{"formula": "Ba₂LaS₃", "sg": "No. 12", "xc": "r2SCAN+rVV10", "electrons per atom (filled shells, Ba 5p)": 6.0, "band centre from the Fermi level (filled shells, Ba 5p) [eV]": -14.21, "electrons per atom (filled shells, La 5d)": 2.0, "electrons per atom (filled shells, La 4f)": 0.2, "band centre from the Fermi level (filled shells, La 4f) [eV]": -3.27, "electrons per atom (filled shells, S 3p)": 5.1}
{"formula": "Ba2Au2Sn3", "sg": "Cmcm", "xc": "DFT-r2SCAN", "mean Bader charge (Ba) [e]": 1.26, "mean Bader charge (Au) [e]": -0.76, "mean Bader charge (Sn) [e]": -0.33}
{"formula": "Hf₂SiZn", "sg": "No. 11", "xc": "DFT-r2SCAN", "formation energy [eV/atom]": -0.6}
{"formula": "AuPd₃Zr₂", "sg": "No. 99", "xc": "DFT-r2SCAN", "permittivity at 633 nm (ε1)": 11, "permittivity at 633 nm (ε2)": 8.1}